PBEsol predicts that CaAu₄Sb₂ in R-3m, No. 166 has a formation energy from the elements of -0.29 eV/atom. TM gives BaSrPt₂Sn₆ in Amm2, No. 38 (remark: doubtful: it includes the strain energy of another functional's geometry) a formation energy from the elements of -0.71 eV/atom.